First-principles data

crystal & system & functional & remark & result \\
\hline
diamond (carbon) & As_C–O_C pair, charge +1, Cs symmetry & PBEsol at r²SCAN's lattice & - & mean O–C distance (defect O to 2 C neighbours) 1.413 Å \\
amorphous HfO2 surface with 6.7 nm⁻² OH, modified by OH→Cl replacement at 3.3 nm⁻² & recoil ejection of Hf from the surface, kick along the outward normal to the Hf atom, which has 5 Hf-O and 2 Hf-Cl bonds to the surface and lies 3.39 Å below the highest atom, 1.19 nm² cell at 0 K, one trajectory after a recoil of 15.57 eV, the departing fragment being the kicked atoms with any ligands that hung on them, less any that have broken away & r²SCAN molecular dynamics & may be off, as the trajectory didn't conserve energy well; a learned potential made the glass & KE_⊥ of the departing fragment at 166.49 fs 1.30 eV; KE_⊥ of the departing fragment at 210.94 fs 1.24 eV; KE_⊥ of the departing fragment at 257.84 fs 1.34 eV; KE_⊥ of the departing fragment at 309.67 fs 0.56 eV; KE_⊥ of the departing fragment at 404.06 fs 0.28 eV; KE_⊥ of the departing fragment at 458.55 fs 1.42 eV \\